With DFT-HSE06, we obtain for zinc-site beryllium (Be_Zn) in MgZnSe2 (space group P-4m2, No. 115) (ordered phase of the alloy) an only stable charge state of 0.00 e.
Calculations on a Cl atom (in Cl3Ti; bonded to Ti, and to Ge of the surface) of the adsorbed product of the step TiCl4 → TiCl3* + Cl* on clean (100) surface of germanium with p(2×2) ordering of buckled dimers (θ = 0.78 nm⁻²) with r2SCAN+rVV10 (remark: the product may have lower forms) yield a Cl-Ti bond distance of 2.36 Å, a chlorine–germanium bond distance to the surface of 2.45 Å and a z coordinate relative to the highest non-hydrogen atom of the slab without adsorbate of 1.5 Å.
With DFT-r2SCAN, we obtain for an O atom (bonded to 2 In and 2 Zn at 1.97 to 2.21 Å) in amorphous In-Ga-Zn oxide (In:Ga:Zn = 3:2:1) (defect-free, quenched sample 3) (remark: such values missed their lab check; a learned potential made the glass) a ¹⁷O C_Q of 2.96 MHz and an EFG asymmetry parameter η of 0.89.
Calculations on a Zn atom (bonded to 4 O; 2.94 Å from the defect) at an O vacancy holding one H (charge +1; as H on metal; the missing O was bonded to 1 Ga and 3 Zn; nearest metals Zn at 1.7 Å, Zn at 2.0 Å, Ga at 2.1 Å, Zn at 2.9 Å and Ga at 3.4 Å) in amorphous GaZnO_x (Ga/Zn = 1/1) with DFT-r2SCAN (remark: not checked against measurements; a learned potential made the glass; without the cell's charged background, about 0.2 eV higher per unit of positive charge; with the core hole its sign may differ) yield a Zn 1s binding energy shift in the initial-state approximation, relative to the Zn mean in the pristine film of 0.51 eV and an initial-state contribution to the Zn 1s binding energy shift, referenced to the same atom with no defect present of 0.27 eV.